Calculated properties

| Formula | Space group | Functional | Result |
|---|---|---|---|
| tetragonal Ta2CoAu | P4mm | r2SCAN | cell volume per atom 15.9 A^3/atom |
| rhombohedral ordered ScSb0.5P0.5 | R-3m | r2SCAN | Sc 3d orbital occupancy per atom 1.8; centroid of the occupied Sc 3d PDOS (EF = 0) -2.45 eV; Sb 5s orbital occupancy per atom 1.6; centroid of the occupied Sb 5s PDOS (EF = 0) -9.23 eV; Sb 5p orbital occupancy per atom 3.9; centroid of the occupied Sb 5p PDOS (EF = 0) -2.36 eV |
| monoclinic KNaPt(CN)4·3H2O | Cc | r²SCAN+rVV10 | Pugh's ratio B/G 2.87; vl 3.76 km s⁻¹; speed of sound (transverse waves) 1.83 km s⁻¹; average speed of sound 2.06 km s⁻¹; Debye temperature θD 265 K; minimal lattice thermal conductivity (k_min) 0.77 W/(m K) |
| monoclinic Sr3Ga10GeO20 | C2/m | r2SCAN | Ge 4p orbital occupancy per atom 0.9; VBM-referenced center of mass of the occupied Ge 4p partial DOS -4.02 eV; O 2p orbital occupancy per atom 5.0; VBM-referenced center of mass of the occupied O 2p partial DOS -2.09 eV |
| rhombohedral Mn2Ti3Sn(PO4)6 | R3 | r²SCAN+U | Pugh's ratio B/G 2.41; vl 7.90 km s⁻¹; speed of sound (transverse waves) 4.08 km s⁻¹; average speed of sound 4.57 km s⁻¹; Debye temperature θD 584 K; minimal lattice thermal conductivity (k_min) 1.6 W/(m K) |
| CaNi4GeP2 | P4/mmm | r2SCAN | interband part of Im ε(ω) at a photon energy of 0.5 eV 38; interband part of Im ε(ω) at a photon energy of 0.75 eV 30; interband part of Im ε(ω) at a photon energy of 1 eV 40; interband part of Im ε(ω) at a photon energy of 1.25 eV 25; interband part of Im ε(ω) at a photon energy of 1.5 eV 15; interband part of Im ε(ω) at a photon energy of 2 eV 13 |
| rhombohedral LiLaSe2 | R-3m | HSE06 | calculated electronic band gap 2.39 eV |
| Zr2RuZn | P4/mmm | r2SCAN | interband part of Im ε(ω) at a photon energy of 3 eV 13; interband part of Im ε(ω) at a photon energy of 5 eV 10 |